According to DFT-PBEsol, ordered GaP0.75As0.25 (R-3m, rhombohedral) (on the lattice of In4P3As) has an average DOS within approximately ±0.2 eV of the Fermi level of 0.504 states/eV per atom.
At the DFT (r2SCAN) level, FeSi-type RuGe (-1% uniaxial strain along [111]) (remark: without LO-TO splitting) shows a top zone-centre optical mode of 304 cm⁻¹.
At the hybrid DFT (HSE06) level, Ba2IrO4 (I4/mmm, tetragonal) (-0.5% uniaxial strain along [110]) shows an average DOS within approximately ±0.2 eV of the Fermi level of 0.392 states/eV per atom, a total energy per atom referenced to zero strain of 0.230 meV per atom and an axial stress under uniaxial loading (tensile positive) of -0.915 GPa.
At the DFT-PBEsol level, W3TiV2C6 (P3m1, trigonal) shows a volume per atom of 10 Å^3/atom.